Computed values

[HSE] Bi4V2O11 (P-1), neutral O interstitial, 34-atom cell, from the pure elements: defect formation energy = 0.9 eV
[r²SCAN] IrFe3Si4 (R3), neutral missing Si atom (next to 5 Fe, 2 Ir and 6 Si), 32-atom supercell, elemental reference states (remark: doubtful: it includes the strain energy of another functional's geometry): defect formation energy = 1.9 eV
[r²SCAN] GaPtSi (F-43m), neutral missing Si atom, 48-atom supercell, elemental reference states (remark: doubtful): defect formation energy = 0.9 eV
[HSE] Mg2Zn4S5Se (Cm), neutral Zn-on-Mg antisite (site 2 of 2), 36-atom cell, from the pure elements: defect formation energy = 1.2 eV
[PET-OMat-S (machine-learned potential)] ordered Hf0.75Ti0.25N (Cmmm), neutral missing Ti atom, 32-atom supercell, elemental reference states: defect formation energy = 2.0 eV
[r²SCAN] Sr2ZnAsBi (P21/m), neutral Zn-on-Sr antisite (3-fold site), 30-atom supercell, elemental reference states: defect formation energy = 2.6 eV
[HSE] Ga3PtZr2 (P63/mmc), neutral B at an interstitial site, 36-atom supercell, elemental reference states (remark: doubtful: it includes the strain energy of another functional's geometry): defect formation energy = 1.7 eV
[SevenNet-0 (machine-learned potential)] Mg4TiSiO8 (C2/m), neutral Mg vacancy (6-fold site), 28-atom cell, from the pure elements: defect formation energy = 7.8 eV